Calculations on Pb4SnTe5 (R-3m) with r²SCAN+rVV10 yield a V/N of 33.7 A^3/atom.

Calculations on MgBi2O6 (P42/mnm) (+0.5% biaxial strain in the (001) plane) with PBEsol yield a V/N of 12.9 A^3/atom.